First-principles data

rhombohedral As3Sc8SeTe3 (R-3m), neutral interstitial tellurium (Te_i), supercell size: 30 atoms; r²SCAN; electronic density of states near the Fermi level (within about 0.4 eV) 0.486 states/eV per atom
monoclinic F6Li3V, neutral vanadium antisite on the lithium site (site 5 of 5), supercell size: 60 atoms; HSE (remark: doubtful); computed widest band gap in the vicinity of the Fermi level 1.164 eV
orthorhombic BiHO6Se2 (Cmc21), magnesium on the bismuth site (Mg_Bi), 1 of 4 replaced; rVV10; M_tot per cell 0.995 μ_B; max. atomic spin moment m_s 0.168 μ_B
(10-10)-oriented hexagonal Fe2Mg surface (P63/mmc), film thickness 4.1 Å; GGA-PBEsol; electronic density of states near the Fermi level (within about 0.2 eV) 0.801 states/eV per atom; spin polarization near E_F -36.93 %; max. atomic spin moment m_s 2.562 μ_B
(11-20)-oriented rhombohedral AlGa3N4 surface (R3m), film thickness 7.9 Å; r²SCAN+D4; electron affinity (EA) 3.71 eV
monoclinic BiBr5Sr4 (C2/m); PET-OMat-S (machine-learned potential) (remark: without LO-TO splitting); ω_max(Γ) 143 cm-1
trigonal AsSn4Te7 (P-3m1); r²SCAN; electronic density of states near the Fermi level (within about 0.4 eV) 0.419 states/eV per atom
rhombohedral Cu9YZr2 (R-3m), neutral missing copper atom (v_Cu) (site 3 of 3), 36-site supercell, all Δμ = 0 relative to the elemental phases; HSE (remark: doubtful: it includes the strain energy of another functional's geometry); formation energy E_f 1.28 eV
tetragonal GaLiSe4Zn2 (I-42m), tin on the gallium site (Sn_Ga), 1 of 4 replaced; GGA-PBEsol (remark: doubtful); M_tot per cell 0.104 μ_B; max. atomic spin moment m_s 0.018 μ_B
orthorhombic Al4GeO10Ti (Amm2), silicon on the aluminum site (Si_Al) (site 2 of 2), 25% Si doping; DD-RSH-CAM; computed ε(lowest unoccupied) − ε(highest occupied) 0.000 eV
triclinic AlAs2In5Sb4 (P1), neutral missing antimony atom (v_Sb) (site 4 of 4), 36-site supercell, all Δμ = 0 relative to the elemental phases; PET-OMAD-S (machine-learned potential); formation energy E_f 2.55 eV
monoclinic STe7W4 (Cm), neutral missing tungsten atom (v_W) (site 2 of 4), 24-site supercell, all Δμ = 0 relative to the elemental phases; PET-OMAD-S (machine-learned potential) (remark: doubtful: it includes the strain energy of another functional's geometry); formation energy E_f 2.22 eV